According to HSE06+D3(BJ)//r²SCAN+rVV10, Ag_6 cluster on hydroxylated α-Al2O3(0001) with 15.3 bridging OH groups per nm² (adsorption only, no surface reaction) (remark: the same calculation in r2SCAN+rVV10 missed its lab check; the flat form isn't level) has an energy of the heaped or upright form less the flat-lying form of 0.10 eV.
According to LDA, polar orthorhombic (Pca21) ZrO2 ((001) film at +1% biaxial strain, single domain, axis 1 the long one and 3 along the polarization as counted from fluorite) (remark: not checked against measurements) has a piezoelectric constant d33,f of a clamped film (along its normal) of -5.80 pm/V.
According to LAK on r²SCAN geometries, an O atom (bonded to 1 In and 2 Ga; 3.46 Å from the defect) at an O vacancy holding one H (charge -1; as H on metal; the missing O was bonded to 4 In; nearest metals In at 1.9 Å, In at 2.0 Å, In at 2.5 Å, In at 2.7 Å and Ga at 3.6 Å) in a-InGaZnO4 (low density, 5.53 g/cc) (remark: such values missed their lab check; a learned potential made the glass; metals trap two of the electrons, and in HSE06 such forms are almost never as stable as charge +1; includes a lasting rearrangement of the glass) has a quadrupole coupling C_Q of ¹⁷O of 5.38 MHz.
At the harmonic transition-state theory on RPBE//rev-vdW-DF2 level, hfac* + CH3CH2OH* → Hhfac* + CH3CH2O* on Rh(111) (Hhfac: hexafluoroacetylacetone (enol), hfac: hexafluoroacetylacetonate) shows a log10 of the backward rate constant in s⁻¹ (300 °C, per site at unit coverages) of 10.2.
According to transition-state theory on rev-vdW-DF2//r²SCAN+rVV10, H2 adsorbed on β-Si3N4(0001) with 6.0 OH and 6.0 NH per nm², carrying the product of O-H* + Ru(tmm)(CO)3 → O-Ru(CO)3(tmm·H)* (1.50 nm² surface unit cell, gas-phase pressure of 10 Pa) (remark: not checked against measurements; the slab has a lower form) has a log10 of the equilibrium fractional coverage by the intact molecule, ignoring reactions (250 °C) of -7.7.
At the transition-state theory on HSE06-D3(BJ)//r²SCAN+rVV10 level, iodoethane adsorbed on amorphous SiO2 surface with an OH density of 4.1 nm⁻² (slab cell with a surface area of 1.45 nm²) (remark: not checked against measurements; one patch of a glass that a learned potential made; the slab has a lower form) shows a Arrhenius activation energy of molecular desorption (250 °C) of 0.77 eV, a log10 of the rate constant of molecular desorption in s⁻¹ (150 °C) of 7.0, a log10 of the rate constant of molecular desorption in s⁻¹ (250 °C) of 8.8, a log10 of the rate constant of molecular desorption in s⁻¹ (350 °C) of 10.0 and a log10 of the rate constant of molecular desorption in s⁻¹ (450 °C) of 10.8.
At the HSE06 on r²SCAN+rVV10 geometries level, the α-PbO2 form of TiO2 co-doped on the Ti sublattice with 1 Sc and 1 V per 8 formula units (stress-free P1 structure, lowest-energy arrangement identified) (remark: not checked against measurements; the α-PbO2-type cell's phonons weren't tested) shows a calculated band gap of 3.59 eV.
According to r²SCAN+rVV10, the removal of one surface atom as Ni(g) on initially bare NiSi(010), in the setting Pnma, whose b is the shortest axis, after adsorbing 28.3 H per nm² (1.13 nm² cell) (remark: not checked against measurements; a rebuilt layer, which a real surface needn't reach; an upper bound; the starting surface has a lower form) has a removal energy (at the easiest site found, with any ligands taken from the surface) of 5.56 eV.
According to optB88-vdW//rev-vdW-DF2, the surface reaction TaBr5* + AlI3* ⟶ AlBrI3* + TaBr4* on the Al-terminated Al3Ta(110) slab (remark: the same calculation in rev-vdW-DF2 missed its lab check; further bonds break past the saddle) has an activation barrier from the separately adsorbed reactants of 0.68 eV.
According to ωB97M-V//ωB97X-D3(BJ), gaseous Fe(CO)4(CNMe)⁺ (cation of: tetracarbonyl(methyl isocyanide)iron) has a ground-state spin multiplicity of 2.
According to transition-state theory on ωB97M(2)//ωB97M-V, the gas-phase reaction In(iPr-fmd)3 + H2O → In(OH)(iPr-fmd)2 + HiPr-fmd (iPr-fmd: N,N'-diisopropylformamidinato) (remark: not checked against measurements; the saddle lies below the separated products; the reactants first form a complex; the barrier from the reactants' complex may be much higher) has a log10 of the rate per molecule in s⁻¹ under 100 Pa of the co-reactant (200 °C) of 5.5, a log10 of the rate per molecule in s⁻¹ under 100 Pa of the co-reactant (300 °C) of 5.4 and a log10 of the rate per molecule in s⁻¹ under 100 Pa of the co-reactant (400 °C) of 5.1.
At the r²SCAN level, CoSi2 (Fm-3m) (fluorite-type structure, in tension along [110], other stresses relaxed) (remark: past the first instability in r2SCAN) shows a volume change (at 15% tensile strain) of 8.9 %, a volume change (at 16.2% tensile strain) of 9.7 %, a volume change (at 16.9% tensile strain) of 10.1 %, a volume change (at 17.2% tensile strain) of 10.2 % and a volume change (at 17.5% tensile strain) of 8.1 %.
According to ωB97X-D3(BJ), gaseous Ta(NtBu)F (name: (tert-butylimido)fluorotantalum) has a zero-point energy of 3.509 eV.
At the r²SCAN level, O replacing N (ON) in osbornite (TiN) (remark: not checked against measurements) shows a relaxation volume of 0.9 Å³, a slope of the formation energy with tensile biaxial strain in the (001) plane of -26 meV/% and a slope of the formation energy with tensile strain under uniaxial stress along [100] of -11 meV/%.
At the TASK on r²SCAN geometries level, heavily molybdenum-doped ZnO (P63mc, 2.78% of the zinc replaced, 1.2×10²¹ dopant atoms/cm³) (periodic dopant array, charge state q = 0, cell fixed to the undoped r2SCAN lattice, local symmetry 3m, no SOC) (remark: the same calculation in HSE06 missed its lab check; dopant states pin the Fermi level, so the carrier count is an estimate) shows a rise of the absorption edge (undoped host with as many electrons in rigid bands) of 1.694 eV, an optical effective mass (undoped host with as many electrons in rigid bands) of 0.522 m_e and a unscreened plasma energy (undoped host with as many electrons in rigid bands) of 2.30 eV.
At the rev-vdW-DF2 level, CH2NH2 adsorbed on Mo/Si-terminated tetragonal MoSi2(110) (remark: this method missed its lab check) shows a formation energy (against CH4(g), NH3(g) and H2(g)) of 0.41 eV.
At the r²SCAN level, cleavage on the (110) plane of Nb (Im-3m) (cut between atomic planes 2.34 Å apart) shows a rigid separation energy (at a rigid opening of 1.4 Å) of 2.783 J/m², a rigid separation energy (at a rigid opening of 1.9 Å) of 3.544 J/m², a rigid separation energy (at a rigid opening of 2.6 Å) of 4.121 J/m², a rigid separation energy (at a rigid opening of 3.6 Å) of 4.427 J/m² and a rigid separation energy (rigidly separated, far apart) of 4.533 J/m².
At the r²SCAN+rVV10 level, the reaction [C5H5N]H* + HfCl4 → [C5H5N]HfCl3* + HCl at a full inhibitor layer of pyridine (bound by pyridine + H* → C5H6N*; 1.4 per nm²) on amorphous TiO2 surface with an OH density of 4.1 nm⁻² (slab cell with a surface area of 1.46 nm²) (remark: an unconfirmed saddle; one patch of a glass that a learned potential made; the reference layer relaxed to a lower form) shows a Bader charge of the reacting H atom at the transition state of 0.42 e, a Bader charge of the reacting N atom at the transition state of -1.37 e, a Bader charge of the reacting Hf atom at the transition state of 2.51 e and a Bader charge of the reacting Cl atom at the transition state of -0.47 e.
According to PBEsol + a wind-force scattering model, the jump of one host Nb atom into a neighboring Nb vacancy in Nb3Al (Pm-3n) (2.59 Å jump with fractional vector 0.5, 0, 0) (remark: the same calculation in r2SCAN missed its lab check; the lattice has imaginary phonons in one or more functionals; the calculated sign isn't robust; its sign is often wrong in transition metals) has an electron-wind coefficient K, the wind's effective charge times the resistivity (negative if pushed along the electron flow) (current along the jump) of -42 μΩ cm.
According to r²SCAN+rVV10, wurtzite Al0.67Sc0.33N doped with 4.17% In on the cation sites (cell relaxed to zero stress, single Al30Sc16In2N48 SQS, lowest-energy polarization inversion path found with no imposed uniformity, 48 f.u.) has a volume per cation site (at the transition state) of 23.65 Å³, a c/a ratio (at the transition state) of 1.520 and a calculated band gap (at the transition state) of 3.30 eV.
According to LAK on r²SCAN geometries, an In atom (bonded to 6 O; 3.14 Å from the defect) at interstitial H (charge -1; as a hydroxyl; nearest metals In at 2.4 Å, In at 2.5 Å, Ga at 2.9 Å, Ga at 2.9 Å and In at 3.1 Å) in non-crystalline In–Ga–Zn oxide with [In]:[Ga]:[Zn] = 4:2:3 (remark: such values missed their lab check, which had only other elements; a learned potential made the glass; it may ionize in a larger cell; metals trap two of the electrons, and in HSE06 such forms are almost never as stable as charge +1; includes a lasting rearrangement of the glass) has a quadrupole coupling C_Q of ¹¹⁵In of -49 MHz.
According to PBEsol on rescaled r²SCAN geometries (VASP), S on As's site at the coherent twin boundary on (111) in BAs (F-43m) (a rotation twin, charge +1, relative to its site in the bulk on the polar fault's lower-energy side) (remark: not checked against measurements; uncertain by about 0.005 eV from the potential step across the fault) has a site energy (1.1 Å from the fault's middle towards the cation face, in hexagonal stacking) of 0.054 eV, a site energy (1.7 Å from the fault's middle towards the anion face, in cubic stacking) of 0.001 eV and a site energy (4.5 Å from the fault's middle towards the anion face, in cubic stacking) of -0.003 eV.
At the LAK on r²SCAN geometries level, an O atom (bonded to 2 In and 1 Ga; 2.46 Å from the defect) at interstitial H (charge +1; as a hydroxyl; nearest metals Zn at 2.4 Å, Zn at 2.5 Å, In at 2.6 Å, Ga at 2.6 Å and In at 2.7 Å) in non-crystalline In–Ga–Zn oxide with [In]:[Ga]:[Zn] = 1:3:2 (remark: such values missed their lab check; a learned potential made the glass; the sign means little, as η is near 1) shows a quadrupole coupling C_Q of ¹⁷O of 4.59 MHz.
At the PBE0-D3(BJ)//ωB97X-D3(BJ) level, the gas-phase silylation Co(tmeda)Cl2 + SiH4 → Co(tmeda)(SiH3)Cl + HCl (tmeda: tetramethylethylenediamine) (remark: not checked against measurements) shows a reaction enthalpy at 298 K of 140.7 kJ/mol.